First-principles data

ordered Ba0.25Sr0.5Ca0.25Te (P2/m) was studied in DFT (PBEsol) (remark: doubtful), where its CBM effective mass equals 0.34 m0.
Mg2PbSiSb4 (I-4) was studied in hybrid DFT (HSE06), where its CBM effective mass equals 0.28 m0.
Within DFT (r2SCAN), FeGe2 (P42/mnm) (remark: doubtful: the gap is so narrow that the bands may be inverted) is found to have a CBM effective mass of 1.10 m0.
Within DFT (r2SCAN), ordered Ba0.5Ca0.5WS4 (I-4) is found to have a CBM effective mass of 1.05 m0.
CuAl3N2S2 (P-4m2) was studied in mTASK, where its CBM effective mass equals 0.74 m0.
MgPb2SnTeS3 (Pm) was studied in optB86b-vdW (remark: doubtful), where its CBM effective mass equals 0.23 m0.
Within DFT (r2SCAN), Ti2N2O (Cmc2_1) is found to have a CBM effective mass of 0.92 m0.
Mn2GeS4 (I-42m) was studied in DFT-LDA, where its CBM effective mass equals 0.98 m0.
Within hybrid DFT (HSE06), ordered Cd0.2Hg0.8S0.4Se0.6 (Imm2) is found to have a CBM effective mass of 0.03 m0.
LiZrNO (Pmmn) was studied in DFT (r2SCAN), where its CBM effective mass equals 0.72 m0.
Within DFT-LDA, RbYSnBr6 (P312) (remark: doubtful) is found to have a CBM effective mass of 1.46 m0.
NbRuP (niobium ruthenium phosphide) (F-43m) was studied in DFT (r2SCAN), where its CBM effective mass equals 0.29 m0.